Computed values

[r²SCAN] Mn₂MoGe (I4/mmm): critical temperature for antiferromagnetic order = 961 K, mean-field estimate of the ordering temperature = 1190 K, paramagnetic Curie temperature θp = 423 K, width of the magnon spectrum = 279 meV, fastest spin-wave speed = 42 km s⁻¹
[r²SCAN] V₄Ga₃ (I4/mmm) (remark: The state that began with all its spins parallel has lost its moments, and lies 41 meV per spin above this order in r2SCAN, which is far less than parallel spins do in the model. So its spins don't follow the model, and none of these values can be relied on): critical temperature for antiferromagnetic order = 491 K, mean-field estimate of the ordering temperature = 881 K, paramagnetic Curie temperature θp = -507 K